Calculated properties

formula	functional	remark	hole barrier [eV]
HfPt/a-HfO₂ interface	r²SCAN with HSE06 band edges	a learned potential made the glass; doubtful	4.28
SrTi/a-HfSiO₄ interface	r²SCAN with HSE06 band edges	a learned potential made the glass; doubtful	5.20